DFT results

| Compound | Symmetry | System | Method | Remark | Result |
|---|---|---|---|---|---|
| YAgZnAl2 | I4mm | on the lattice of YCuZnAl2 | HSE12s | without LO-TO splitting | ω<sub>max</sub>(Γ) 325 cm-1 |
| Ni<sub>9</sub>Fe<sub>2</sub>Sn | Immm | - | PBEsol | - | volume 11 A^3/atom |
| SnBi<sub>4</sub>S<sub>7</sub> | P-3m1 | - | r2SCAN+SOC | doubtful: the gap is so narrow that the bands may be inverted | orientationally averaged effective hole mass (harmonic average) 0.638 m_e |
| Ba<sub>2</sub>CuAu | P6<sub>3</sub>/mmc | - | HSE06 | - | C<sub>33</sub> 22.29 GPa; C<sub>44</sub> 4.37 GPa; maximum phonon frequency at Γ (simulation cell) 125.5 cm-1; mixing energy relative to BaCu and BaAu in the P63/mmc structure -44.35 meV/atom; Poisson's ratio ν<sub>H</sub> in the Hill approximation 0.308; longitudinal sound speed in the polycrystalline material 2.249 km s⁻¹ |
| Mg<sub>3</sub>Hg<sub>3</sub>S<sub>4</sub>Se<sub>2</sub> | P3m1 | - | HSE06 | - | average electron effective mass 0.13 m_e |
| Cd2Zn4SeTe5 | P3m1 | - | PET-OMAD-S (machine-learned potential) | - | C<sub>44</sub> 17.24 GPa; Poisson's ratio ν<sub>H</sub> in the Hill approximation 0.318; longitudinal sound speed in the polycrystalline material 3.545 km s⁻¹; polycrystalline transverse sound velocity 1.833 km s⁻¹; θ<sub>D</sub>^el 198.7 K |
| MgCd2HgO4 | Cmmm | - | PBEsol | - | volume 12 A^3/atom |
| AgCuMgSnTe<sub>4</sub> | I-4 | under uniaxial strain of -2% in the [001] direction | r2SCAN+D3(BJ)-ATM | - | E(ε) − E(0) 1.081 meV/atom; uniaxial stress (tension positive) -0.539 GPa |
| HgPtCl<sub>6</sub> | C2/m | under uniaxial strain of -1.5% in the [001] direction | HSE06+D3 | without LO-TO splitting | ω<sub>max</sub>(Γ) 348 cm-1 |
| CaIn<sub>2</sub>O<sub>4</sub> | Fd-3m | - | r2SCAN | without LO-TO splitting | ω<sub>max</sub>(Γ) 598 cm-1 |
| Pd<sub>5</sub>SiP | P4/mmm | - | HSE12 | - | theoretical bandgap energy 0.0 eV |
| W<sub>2</sub>RuAl | I4/mmm | - | PBEsol | - | minimum optical phonon frequency ω<sub>min</sub> at the Γ point (imaginary modes negative) 126.9 cm-1 |
| W<sub>2</sub>MoS<sub>3</sub>Se<sub>3</sub> | Cm | - | GFN1-xTB (tight binding) | doubtful: it relaxed to a cell whose proportions differ from the given one's by over 8% | average electron effective mass 0.77 m_e |
| VFe<sub>4</sub> | I4/mmm | - | SCAN | doubtful: it includes the strain energy of another functional's geometry | formation enthalpy -0.1 eV/atom |
| Hf<sub>2</sub>ZrRh | P4/mmm | - | PET-MAD-S 1.6 (machine-learned potential) | without LO-TO splitting | ω<sub>max</sub>(Γ) 155 cm-1 |
| Ta<sub>2</sub>Ni<sub>2</sub>Sn | Cmmm | - | PET-OMat-S (machine-learned potential) | without LO-TO splitting | ω<sub>max</sub>(Γ) 284 cm-1 |
| NaCdPO<sub>4</sub> | I-4 | (100)-plane biaxial strain: +1.5% | DD-RSH-CAM | - | theoretical bandgap energy 7.8 eV |
| LiHg<sub>2</sub>TlS<sub>4</sub> | I-42m | - | PBEsol | - | bulk modulus 45 GPa |
| KLaTi<sub>2</sub>O<sub>6</sub> | Imm2 | - | BEEF-vdW | - | orientationally averaged effective hole mass (harmonic average) 2.632 m_e |
| RbN<sub>3</sub> | P4/mmm | - | DD-r2SCANH | - | theoretical smallest direct gap 7.218 eV |
| TiPd | P4/nmm | - | PBEsol+SOC | - | formation enthalpy -0.5 eV/atom |
| Sr<sub>3</sub>PbO<sub>4</sub> | Amm2 | +4.5% equibiaxial strain in (100), other strain components zero | LDA | - | theoretical smallest direct gap 2.124 eV |
| LaPd<sub>4</sub>Zn | Cmmm | (100)-plane biaxial strain: -3% | PBEsol | without LO-TO splitting | ω<sub>max</sub>(Γ) 277 cm-1 |
| CaCu4P2 | R-3m | +0.5% biaxial strain in the (0001) plane | MS-B86bl | - | electronic density of states near the Fermi level (within about 0.2 eV) 0.197 states/eV per atom |